First-principles data

Task: estimate the HSE06 result for Ag<sub>2</sub>FeLa<sub>5</sub> [Pbam, no. 55] (remark: doubtful: it includes the strain energy of another functional's geometry).
Answer: energy of formation 0.09 eV per atom

Q: What does LDA give for Zr3Cu4Al2 [C2/m] (remark: doubtful: it includes the strain energy of another functional's geometry)?
A: The energy of formation is -0.27 eV per atom.